Calculated properties

bare Ir(111), ordered monolayer of the sulfonic acid C18H38O3S (R-SO3H → RSO3* + ½ H2, R = octadecyl), 4.49 molecules per nm², 2 per cell by BEEF-vdW on rev-vdW-DF2 geometries (remark: not checked against measurements; a thicker slab probably binds a little more strongly) => SAM formation energy per molecule vs the unfunctionalized surface and gas-phase precursor (negative if exothermic) -1.61 eV
lone Fe adatom on the dehydroxylated, siloxane-reconstructed α-quartz SiO2(0001) surface by HSE06+D3(BJ)//r2SCAN+rVV10 (remark: the same calculation in r2SCAN+rVV10 missed its lab check on metal adatoms) => ΔE_ads from the free atom (negative = exothermic) -0.153 eV
lone Ru adatom on the Bi-alloyed Ta(110) surface, with Bi in 25% of top-layer sites by RPBE (remark: not checked against measurements; a lower route may have been missed; the adatom is metastable, as it's lower once it enters or rearranges the surface; it may sink or react before it hops; probably depends on the cell's size; the added element's arrangement is assumed) => E_exch, barrier for swapping with a top-layer atom 0.336 eV
Ni solute at the fcc Rh Σ3 (112)[1-10] STGB, substituting for Rh, 5.65 solute atoms per nm² by r2SCAN (remark: the functionals differ on the solute's moment) => moment on the Ni solute atom 0.72 μ_B
bare CoSi2(111), ending in a Si-Co-Si trilayer, surface Co atom (bonded to 7 Si, and to Cl of the adsorbate; 0.5 Å below the adsorbate-free surface's top heavy atom; one of 2 alike) beside intact adsorbed SnCl4, coverage 0.91 per nm² by PBEsol ΔSCF on r2SCAN+rVV10 geometries (remark: its lab check passed, but had no case like this; partly dissociated, with a bond stretched by over 18%; its calibration, in a metal, may not carry over; at best metastable, as a reacted form is lower) => Co 2p3/2 binding energy (referenced to the Fermi level, calibrated to one measured line) 778.31 eV
extra O atom at an interstitial site near the amorphous HfO2/amorphous InGaZn4O7 interface, 1.0 Å into the amorphous InGaZn4O7 from interface 2, bonded to 2 O at charge +2, bonded to 2 Hf + 1 Zn at charge -2 by HSE06 (remark: one site in one model; one charge is only metastable; the glass itself may hold the carrier; the defect moves or rebonds away from this site; not converged with the cell's size; its depth differs with its charge; this method missed its lab check) => thermodynamic transition level ε(0/-1) relative to the valence band maximum of amorphous InGaZn4O7 2.62 eV, conduction band minimum of amorphous InGaZn4O7 minus the (0/-1) charge transition level -0.14 eV, thermodynamic transition level ε(0/-1) relative to the valence band maximum of amorphous HfO2 2.64 eV, conduction band minimum of amorphous HfO2 minus the (0/-1) charge transition level 2.92 eV
bare monoclinic HfO2(001), Al atom (bonded to 2 C and Cl, and to O of the surface) of intact adsorbed AlMe2Cl, coverage 0.95 per nm² by HSE06 ΔSCF on r2SCAN+rVV10 geometries (remark: not checked against measurements; the surface is metastable, as it has a lower form; a bond of the surface opens) => Al 2p3/2 XPS chemical shift vs. gas-phase Al(CH3)2Cl (its Al bonded to 2 C and Cl) -1.87 eV
rutile GeO2 (#136), Si_Ge–V_O pair, in its lowest form at each charge by r2SCAN (remark: not checked against measurements) => (0/2+) defect level above the top of the valence band 1.73 eV, shift per unit pressure of the (+2/0) defect level measured from the valence band edge, E_T − E_V 0 meV/GPa, pressure coefficient of the (+2/0) transition level relative to the conduction band, as depth below the CBM 52 meV/GPa
otherwise hydrogen-covered InN(0001) surface, reaction B(C2H5)3(g) + NH2* → NH(B(C2H5)2)* + C2H6(g) (exchange with a surface group; the two bonds swap partners) at a surface In atom, H on three top atoms in four, a neighbouring In bears H, 1.30 nm² cell by rev-vdW-DF2//r2SCAN+rVV10 (remark: not checked against measurements; the surface rearranged as it relaxed) => barrier height with respect to an intermediate 1.31 eV, E_TS relative to separated reactants -0.28 eV, activation energy of the reverse reaction starting from the adsorbed products 0.89 eV
(Zn, W) co-doped layered hexagonal GaN with 25% Zn and 8.33% W on the cation sites, layers held flat, stress-free, one quasi-random Ga32Zn12W4N48 cell by r2SCAN+rVV10 => mean Ga charge state from Bader partitioning, positive for electron loss 1.68 e, mean W charge state from Bader partitioning, positive for electron loss 2.49 e, mean Zn charge state from Bader partitioning, positive for electron loss 1.15 e, mean N charge state from Bader partitioning, positive for electron loss -1.62 e
AbC AbC-stacked HfSSe/HfSe2 heterobilayer with HfSSe on top, ordered S-Hf-Se from the bottom, sites lettered from the bottom, anions in capitals, strained to a common lattice by LDA (remark: not checked against measurements; rough, as the gap is nearly or fully closed) => absolute VBM position (referenced to the vacuum above) -5.516 eV, CBM vs. vacuum (top surface) -5.376 eV
reaction Mo(N(CH3)2)4* → Mo(N(CH3)2)3* + N(CH3)2* on Si-terminated tetragonal MoSi2(112) precovered with 4.8 CH3 per nm², 1.65 nm² cell by harmonic transition-state theory on r2SCAN+rVV10//rev-vdW-DF2 (remark: the same calculation in rev-vdW-DF2 missed its lab check on clean surfaces' barriers; the surface itself rearranges; the layer rearranges into a higher form than its reference, and a lower one may exist; DFT didn't follow the whole path; may be too fast, as any rise to the separated fragments isn't counted) => log10 k_fwd (s⁻¹) at 200 °C -16.5, log10 k_fwd (s⁻¹) at 300 °C -12.0, log10 k_fwd (s⁻¹) at 400 °C -8.9, log10 of the reactive sticking coefficient at 300 °C, neglecting site blocking by the layer -24.0
w-BeO:Mg with Mg at 25% of cation sites, stress-free, one quasi-random Be36Mg12O48 cell, uniform polarization reversal through the layered hexagonal structure by r2SCAN => P_s along c (ΔP/2) 105.1 μC/cm²
monoclinic ZrO2, Ge_Zr–Ge_Zr pair, charge 0, atom: Ge with 5 O at 1.83 to 1.95 Å, part of the defect by r2SCAN => ground-state Bader charge of Ge 2.45 e
(110) silicon with HfO2 over an interlayer of SiO2, O atom (bonded to 1 Si at 1.62 Å and 1 Hf at 2.06 Å with an angle of 137°; 2.1 Å from the defect's centre; 0.3 Å into the amorphous HfO2 from the SiO2/HfO2 interface nearest the channel's upper face) at an O vacancy (charge +2; 0.9 Å into the amorphous HfO2 from the SiO2/HfO2 interface nearest the channel's upper face) in a stack by HSE06 (remark: one small model of the interface; includes a wider rearrangement of the stack) => ground-state intrinsic atomic orbital charge q_IAO of O -0.88 e
bare β-Ga2O3(010), ordered monolayer of the carboxylic acid C7H6O2 (R-COOH → RCOO* + H*, R = phenyl, H* on a surface anion) by rev-vdW-DF2 (remark: this kind of calculation missed its lab check) => grafting density giving the lowest per-molecule energy (of 1.46, 2.91 and 4.37) 1.46 molecules/nm²
perovskite (SrHfO3)_8 cell with 1 O missing and In occupying 2 of the Hf positions, lowest arrangement found, stress-free, space group Pm, pseudocubic axes a ≤ b ≤ c by LDA (remark: not checked against measurements; includes local shifts around the defects) => average polar displacement of Hf along a 0.000 Å, average Hf polar off-centering along b 0.022 Å, polar displacement parallel to c averaged over hafnium sites 0.025 Å, P_ion (formal charges) 3.0 μC/cm²
gas-phase TS for protolytic formation of Hf(PH2)F3 from HfF4 and PH3 with release of HF, singlet path by ωB97X-D3(BJ) => length of the forming H–F bond 1.09 Å, Mayer bond order of the incipient H···F bond 0.55
Mn diffusion along the Σ7 (111) twist grain boundary in fcc Cu by r2SCAN (remark: this method missed its lab check) => ΔE_seg (reference: most stable solute site in bulk Cu, negative = segregation favored) -0.06 eV
4H-SiC, B_Si–V_Si pair, in its lowest form at each charge by HSE06 (remark: the spin is unsure; the pair may not be bound; not checked against measurements) => (2-/-) defect level above the top of the valence band 1.77 eV, shift per unit pressure of the (-1/-2) defect level measured from the valence band edge, E_T − E_V -4 meV/GPa, pressure coefficient of the (-1/-2) transition level relative to the conduction band, as depth below the CBM 6 meV/GPa
Si(100)-(2×1), with one H on each dimer atom, after adding 5.1 HF per nm², one impact of a neutral 25 eV Ar atom, incident along the normal, on a line that passes 1.55 Å from F 0.4 Å above the top and 1.44 Å from Si 0.5 Å below the top, slab at 0 K, depths below the host's highest atom, negative above it by r2SCAN molecular dynamics (remark: one trajectory, not a mean) => projectile kinetic energy at 1.2 fs 25.02 eV, projectile kinetic energy at 7.1 fs 24.89 eV, projectile kinetic energy at 13 fs 23.88 eV, projectile kinetic energy at 19 fs 20.82 eV, projectile kinetic energy at 21.5 fs 19.49 eV, projectile kinetic energy at 25.4 fs 18.10 eV
the gas-phase ligand exchange B(CH2CH3)2(CH3) + Zn(C2H5)2 → B(CH2CH3)3 + Zn(C2H5)(CH3) by PBE0-D3(BJ)//ωB97X-D3(BJ) (remark: not checked against measurements) => enthalpy of reaction at 298 K -11.0 kJ mol⁻¹
ZnGaInO4 (#10), N_O–N_O pair, Ga and Zn ordered in rows, charge -1, spin 1/2, on the O site with 2 Ga and 2 Zn at a mean 2.03 Å and the O site with 2 Ga and 2 Zn at a mean 2.03 Å, about C1 symmetry, nucleus: Ga with 2 N at 1.87 to 1.94 Å and 2 O at 1.90 to 1.98 Å, 1.94 Å from the atom with the most spin by PBEsol on HSE06 geometries => nuclear quadrupole coupling constant (NQCC) of gallium-69 -37.6 MHz, N↑ − N↓ in the atom's Voronoi cell -0.005 electrons
Si32P4O74 model of phosphosilicate glass with one phosphorus atom per eight silicon atoms, reaction P=O + H2 → P(H)-OH of one molecule with one P=O bond, at one 1.45 Å bond picked as typical, with the attacked P bonded to O at 1.45, O at 1.55, O at 1.58 and O at 1.58 Å, and the double bond's O to 1 P, before the molecule comes by r2SCAN+rVV10 (remark: the glass is a bond-switching model) => Bader atomic charge Q of the attacked phosphorus centre 3.76 e, double-bond O Bader charge -1.46 e
amorphous Hf2Si2O5N2, reaction Si-O + HBr → Si-Br + H-O of one molecule with one Si-O bond, at one 1.64 Å bond picked for a low transition state, with the attacked Si bonded to 4 O, and the leaving O to 2 Si at an angle of 135° to the bond by r2SCAN+rVV10 (remark: a learned potential made the glass; other bonds change too; the molecule splits at another bond first) => ZPE-corrected minus uncorrected reaction energy (both measured from the free gas and the empty glass) 0.14 eV
gas-phase insertion pathway from RhH(CO)4 + SiCl2 to Rh(SiHCl2)(CO)4 by PBE0-D3(BJ)//ωB97X-D3(BJ) (remark: the same calculation in ωB97M-V missed its lab check on transition metals' reaction enthalpies) => enthalpy of reaction at 298 K -203.1 kJ mol⁻¹
amorphous indium zinc oxide with an atomic In:Zn ratio of 5:1, O atom (bonded to 3 In and 1 Zn; 3.64 Å from the defect) at an O vacancy holding one H (charge +1; as H on metal; the missing O was bonded to 3 In; nearest metals In at 2.0 Å, In at 2.3 Å, In at 2.3 Å, Zn at 3.0 Å and In at 3.4 Å) by HSE06 on r2SCAN geometries (remark: such values missed their lab check; a learned potential made the glass) => ¹⁷O NMR quadrupolar coupling parameter C_Q 2.62 MHz
F/H-terminated GaN(10-10) (one F per surface Ga, one H per surface N), etch step *GaF + *NH + HCl(g) → *GaF-Cl + *NH-H (HCl splitting its H-Cl bond over GaF and NH), 0.99 nm² cell by r2SCAN+rVV10 (remark: not checked against measurements) => E_act (adsorbed reactants → TS) 1.89 eV, TS energy relative to isolated reactants 1.39 eV, E_a,rev 0.52 eV
gas-phase dissociative ionization e⁻ + MoOCl(NEtMe) → MoO(NEtMe) + Cl⁺ + 2 e⁻ by CCSD(T)//ωB97X-D3(BJ) (remark: not checked against measurements; some of this molecule's thresholds have a large triples correction; a ground state's spin is unsure) => thermochemical threshold at 0 K 17.31 eV
single silver adatom on the (110) surface of tungsten with half a monolayer of oxygen ordered (2×1) in threefold hollow sites, unreacted with the surface by PBEsol (remark: the same calculation in r2SCAN+rVV10 missed its lab check) => energy released on adsorbing a free atom from vacuum (positive if exothermic) 2.46 eV
2H-MoS2, C_S–Cl_S pair, 2H polytype, at the measured lattice, charge -1, atom: C with 3 Mo at 1.99 to 2.00 Å, part of the defect by HSE06 ΔSCF on r2SCAN geometries (remark: such values missed their lab check) => C 1s core-level binding energy shift relative to substitutional C on the S site in charge state -2 0.63 eV
reaction chd* → cyclo[CH2CHCHCHCHCH]* + H* on Mo(110) precovered with 2.3 (EtCp) per nm², 1.75 nm² cell, chd: 1,3-cyclohexadiene by harmonic transition-state theory on RPBE//rev-vdW-DF2 (remark: any barrier to entering the layer is left out; may be too fast, as any rise to the separated fragments isn't counted) => log10 of the reactive sticking coefficient at 300 °C, neglecting site blocking by the layer -18.3